Calculated properties

## InCu3O2 [R-3m], +2.4% biaxial strain parallel to (0001)
DFT (r2SCAN) results
DOS within ~0.2 eV of EF: 0.040 states/eV per atom
energy relative to the unstrained structure: 2.595 meV/atom
mean in-plane stress σ∥ (positive = tensile): 1.108 GPa